Calculated properties

| compound | space group | case | experiment | method | remark | result |
|---|---|---|---|---|---|---|
| monoclinic Ca2Ag3AuGe2S8 | P2, no. 3 | - | - | sX-LDA | - | theoretical Eg 1.4 eV |
| Ga5As3Sb2 | Cm | neutral Sb vacancy, 30-atom cell | - | GGA-PBEsol | doubtful | total spin magnetic moment of the cell 0.191 Bohr magnetons; largest atomic spin magnetic moment 0.032 Bohr magnetons |
| orthorhombic GeSb2Te4 | Pbam, no. 55 | sheet, layer count 2 | - | r2SCAN+rVV10 | - | mean nearest-neighbour (NN) spacing 2.832 angstrom; thickness between the outermost atoms 12.68 angstrom; average layer spacing d_avg 7.047 angstrom |
| monoclinic In2GaAl2BAs6 | Cm, no. 8 | - | - | SOGGA11 | - | formation energy referenced to the Cm phases of Ga3Al2BAs6 and In3Al2BAs6 -16.92 meV per atom |
| Ti2TaNb8 | - | (001) film, about 12 Å thick (on the ordered crystal's own axes) | - | HSE06 | doubtful: this k-mesh is coarse for a metal | E_vac − EF 3.6 eV |
| HfCrSi | Pnma | - | - | LDA | - | N(E) within ~0.4 eV of EF 0.730 states/eV per atom |
| Co3Pt4Ni2 | - | (100) film, ca. 8 Å thick, in the ordered crystal's own setting, outermost Pt sites occupied by Pd | - | GGA-PBEsol | - | total magnetic moment per atom 1.0 μB/atom |
| monoclinic Rb3KAu2Sb2 | Pm, no. 6 | Sr atom occupying a Rb lattice site (Sr_Rb) (site 1 of 3), substituted fraction x = 1/12 | - | HSE06 | doubtful | ΔE_sub 0.4 eV |
| monoclinic CdZn5S6 | Cm, no. 8 | neutral Zn antisite on the Cd site (Zn_Cd), cell size N_atoms = 48 | - | HSE06 | - | mean radial shift ⟨Δr⟩ of the defect's first neighbours (negative if inward) -0.150 angstrom; max. displacement of host atoms 0.166 angstrom |
| tetragonal Ir2PdGa3 | P4/mmm, no. 123 | - | - | GGA-PBEsol | - | wavenumber of the lowest-lying optical phonon at the Brillouin zone centre (negative if imaginary) 53.61 1/cm |
| tetragonal Ca5Zn4Ge | P4/mmm, no. 123 | (110)-oriented surface, 5.1 Å thick layer | - | r²SCAN | - | N(E) within ~0.2 eV of EF 0.539 states/eV per atom |
| rhombohedral MnFe2Ni | R-3m, no. 166 | (11-20)-oriented surface, 6.1 Å thick layer | - | MEAM (force field) | - | E_surf 2.0 J/m2 |
| NiBi4 | P4/nbm | (100) surface, 9.7 Å film | - | HSE06 | doubtful: it includes the strain energy of another functional's geometry | E_surf 0.3 J/m2 |
| rhombohedral Hf6CN5 | R-3, no. 148 | neutral N vacancy (V_N) (site 1 of 3), 48-atom supercell, referenced to the pure elements | - | r²SCAN | doubtful | formation enthalpy 3.3 eV |
| C40 TaSi2 | - | Re atom occupying a Ta lattice site (Re_Ta), substituted fraction x = 1/18 | - | r²SCAN | - | lattice parameter a 4.760 angstrom; lattice parameter c 6.557 angstrom; average nearest-neighbor distance at the 10-coordinate dopant site 2.671 angstrom; relative variation of the volume per atom -0.664 % |
| monoclinic TiSnPt2Se8 | Cm, no. 8 | - | - | mBEEF | - | theoretical Eg 0.7 eV |
| rhombohedral BaTiO3 | R3m, no. 160 | Ru atom occupying a Ti lattice site (Ru_Ti), substituted fraction x = 1/9 | undoped BaTiO3 (tetragonal, P4mm): band gap = 3.2 eV | HSE06 | doubtful | theoretical largest gap near EF 1.634 eV |
| orthorhombic ZrIrSi | Pnma, no. 62 | (100)-oriented surface, 6.5 Å thick layer | - | MACE-MPA-0 (machine-learned potential) | - | E_surf 2.3 J/m2 |
| monoclinic Bi2In2Sb2Te9 | C2/m, no. 12 | - | - | r2SCAN+D3(BJ) | - | V/N 33 Å^3/atom |
| trigonal ZrNb3Al2C2 | P3m1, no. 156 | (11-20)-oriented surface, 7.8 Å thick layer | - | r2SCAN+rVV10 | - | E_surf 2.7 J/m2 |
| CaTi2N3 | Immm | (010) surface, 4.1 Å film | - | r²SCAN | - | mean nearest-neighbour (NN) spacing 2.023 angstrom; slab thickness between the outermost nuclei 2.223 angstrom; shortest interatomic distance 1.902 angstrom |
| tetragonal ZrFe4Si2 | P4_2/mnm, no. 136 | (001)-oriented surface, 3.7 Å thick layer | - | r²SCAN | - | mean nearest-neighbour (NN) spacing 2.476 angstrom; slab thickness between the outermost nuclei 2.389 angstrom; shortest interatomic distance 2.386 angstrom |
| hexagonal La5Pb3S | P6_3/mcm, no. 193 | - | - | HSE06 | - | N(E) within ~0.4 eV of EF 0.495 states/eV per atom |
| Al5P3As2 | - | (010) film, about 8 Å thick ({110} on the underlying cubic axes), with Sb for the outermost As | - | HISS | - | EA 4.2 eV |